Calculated properties

compound & case & theory & remark & binding energy of the occupied level numbered 55 from the HOMO, degenerate sets counted once [eV] \\
\hline
gaseous Cu(OH)(iPr-amd) & name: (N,N'-diisopropylacetamidinato)(hydroxo)copper & G0W0@ωB97X-D3(BJ)//ωB97X-D3(BJ) & not checked against measurements & 29.2 \\